Calculated properties

crystal  space group  system  theory  remark  result
Ca2I3Br  P-3m1, trigonal  -  PET-MAD-S 1.6 (machine-learned potential)  -  elastic constant C11 -22.19 GPa; elastic constant C12 103.8 GPa; elastic constant C13 10.03 GPa; elastic constant C33 28.67 GPa; elastic constant C44 5.23 GPa
CoRh3Cu4Al8  Imm2, orthorhombic  +1.5% (001) biaxial strain  PET-OMat-S (machine-learned potential)  -  atomic volume 13.6 Å3/atom
CsGeO6Cl  P312, trigonal  uniaxial strain ∥ [11-20]: +0.8%  hybrid DFT (HSE06)  -  cell parameter a 4.718 Å; lattice parameter c 6.800 Å; calculated density 4.245 g/cm³; nearest-neighbor distance averaged over all atoms 1.838 Å; shortest Cs–X distance (X in the first shell) 3.016 Å; longest Cs bond length in the first coordination shell 3.022 Å
ScSb3Se4Te2  -  sheet, uniaxial ΔL/L0 = +3% along the in-plane direction orthogonal to a shortest lattice vector  LAK  doubtful  conduction band minimum below the vacuum level 4.60 eV